First-principles data

Q: What does PET-MAD-S 1.6 (machine-learned potential) give for indium gallium nitride (InGa2N3) (P6_3mc) (-1% biaxial strain in the (0001) plane)?
A: The V/N is 12.5 A^3/atom.

Q: What does SevenNet-l3i5 (machine-learned potential) give for molybdenum thallium telluride (Mo3TlTe3) (P6_3/m) (-1.5% biaxial strain in the (10-10) plane, other dimensions held)?
A: The total energy per atom referenced to zero strain is 3.932 meV atom⁻¹ and the average in-plane stress (σxx + σyy)/2 (tensile > 0) is -1.617 GPa.

Task: estimate the GGA-PBEsol result for ZrHfSiO6 (P2) (+1.5% uniaxial strain along [010]).
Answer: theoretical direct band gap 4.849 eV

Q: What does GGA-PBE give for a two-dimensional crystal of Hf3Se5S (+0.8% biaxial strain in its plane)?
A: The nearest-neighbor distance averaged over all atoms is 2.633 angstrom, the thickness d from the bottommost to the topmost atom is 3.152 angstrom, the shortest S–X distance (X in the first shell) is 2.557 angstrom and the maximum first-shell bond length around sulfur is 2.557 angstrom.

Task: estimate the r²SCAN result for RuTl3 intermetallic (P4_2/mnm) (remark: doubtful: the gap is so narrow that the bands may be inverted).
Answer: me* 1.17 m_0

Q: What does PBE+D3(BJ) give for Al4TeSeS2 (P3m1)?
A: The elastic modulus C13 is 10.53 GPa, the elastic modulus C33 is 37.09 GPa and the elastic modulus C44 is 9.79 GPa.

Task: estimate the r2SCAN+rVV10 result for vanadium tin selenide (VSnSe4) (P-3m1).
Answer: V/N 23.4 A^3/atom

Q: What does GGA-PBE give for BaCaTi2O6 (P4mm)?
A: The theoretical VBM–CBM gap is 2.08 eV.

Task: estimate the GGA-PBEsol result for Ga2BN3 (R3).
Answer: theoretical direct band gap 2.577 eV

Q: What does PBE+U give for sodium manganese iron oxide (Na3Mn2FeO6) (P-1)?
A: The V/N is 11.2 A^3/atom.

Q: What does PET-OMAD-S+D3(BJ) (machine-learned potential) give for BiSb3Se3Te3 (R3m) (remark: without LO-TO splitting)?
A: The maximum zone-center phonon frequency (no LO-TO splitting) is 196 cm⁻¹.

Q: What does GFN1-xTB (tight binding) give for a two-dimensional crystal of ordered W0.5Mo0.5Se2 (-2% biaxial strain in its plane)?
A: The lowest ω_opt(Γ) (< 0 if imaginary) is 92.42 cm⁻¹.

Task: estimate the GGA-PBEsol result for YAg2B2C (I4/mmm).
Answer: density of states N(E) averaged over approximately EF ± 0.2 eV 0.250 states/eV per atom, arithmetic mean of the Voigt and Reuss shear moduli 53.71 GPa, polycrystalline Young's modulus (Hill) 143.8 GPa, elastic modulus C11 209.9 GPa, elastic modulus C12 141.1 GPa and elastic modulus C13 93.13 GPa

Task: estimate the GGA-PBEsol result for zirconium scandium indium carbide (ZrScInC) (P-6m2) (-1% biaxial strain in the (10-10) plane).
Answer: V/N 17.7 A^3/atom

Q: What does GFN1-xTB (tight binding) give for ordered In0.75Ga0.25N (Cm) (Cm order with 46% unlike pairs)?
A: The E − E(Cm order, 42% unlike pairs) is -7.541 meV atom⁻¹.

Task: estimate the mBJ result for Zn2SiGeN4 (Pc) (+2% biaxial strain in the (001) plane).
Answer: me* 0.30 m_0